Calculated properties

At the SCAN level, neutral $\mathrm{V_{O}}$ (site 1 of 4) in YNbO$_4$ (P2$_1$) (24-atom simulation cell, with respect to the elemental phases) (remark: doubtful: it includes the strain energy of another functional's geometry) shows a defect formation energy of 5.81 eV. According to DFT (PBE), a neutral Te vacancy (site 1 of 3) in a sheet of Bi2Sb2S3Te3 (20-atom cell, from the pure elements) has a defect formation energy of 1.41 eV. At the PET-OMat-S (machine-learned potential) level, a neutral Te vacancy (site 2 of 4) in WMo3Te8 (P-6m2) (36-atom cell, from the pure elements) (remark: doubtful: it includes the strain energy of another functional's geometry) shows a defect formation energy of 2.16 eV. According to PET-MAD-S 1.6 (machine-learned potential), neutral $\mathrm{B_{Li}}$ in LiB$_2$C$_4$ (Amm2) (28-atom simulation cell, with respect to the elemental phases) has a defect formation energy of 2.00 eV. At the DFT (PBEsol) level, a neutral Sn-on-S antisite in PbSnSSe (R3m) (28-atom cell, from the pure elements) shows a defect formation energy of 2.19 eV. At the PET-OMAD-S (machine-learned potential) level, a neutral Nb-on-Ti antisite in TiNbSi4 (Amm2) (30-atom cell, from the pure elements) shows a defect formation energy of 0.45 eV. According to DFT (PBEsol), neutral $\mathrm{V_{P}}$ in Al$_2$PSb (P$\bar{4}$m2) (32-atom simulation cell, with respect to the elemental phases) (remark: doubtful: it includes the strain energy of another functional's geometry) has a defect formation energy of 3.69 eV. At the DFT (PBEsol) level, a neutral Ga vacancy in Ga2AlAs3 (Imm2) (30-atom cell, from the pure elements) shows a defect formation energy of 3.52 eV. According to RPBE, neutral $\mathrm{V_{Si}}$ in Si$_4$GeC$_3$ (P$\bar{4}$3m) (32-atom simulation cell, with respect to the elemental phases) (remark: doubtful: it includes the strain energy of another functional's geometry) has a defect formation energy of 0.62 eV. At the DFT (PBEsol) level, neutral $\mathrm{V_{Si}}$ (site 2 of 2) in Ti$_3$Al$_3$Si$_2$C$_4$ (P3m1) (48-atom simulation cell, with respect to the elemental phases) shows a defect formation energy of 1.01 eV. At the vdW-DF-cx level, neutral $\mathrm{V_{Cl}}$ in K$_2$PdCl$_4$ (P4/mmm) (+0.75% biaxial (001) strain, 28-atom supercell, elemental reference states) shows a defect formation energy of 3.07 eV. At the WC level, a neutral As vacancy in zinc-blende InAs (F-43m) (32-atom cell, In-rich) (remark: doubtful: it includes the strain energy of another functional's geometry) shows a defect formation energy of 2.08 eV. At the r2SCAN meta-GGA level, neutral $\mathrm{V_{In}}$ (site 2 of 2) in ScInN$_2$ (P2/m) (24-atom simulation cell, with respect to the elemental phases) shows a defect formation energy of 5.46 eV. According to DFT (PBEsol), a neutral W vacancy in NbWC2 (P-6m2) (32-atom cell, from the pure elements) has a defect formation energy of 3.02 eV. At the r2SCAN meta-GGA level, neutral $\mathrm{V_{S}}$ (site 3 of 6) in Cd$_5$ZnS$_6$ (P3m1) (48-atom simulation cell, with respect to the elemental phases) shows a defect formation energy of 3.20 eV. According to optB88-vdW, neutral $\mathrm{H_{i}}$ in Ge$_3$STe$_2$ (Cm) (24-atom simulation cell, with respect to the elemental phases) (remark: doubtful: it includes the strain energy of another functional's geometry) has a defect formation energy of 1.27 eV.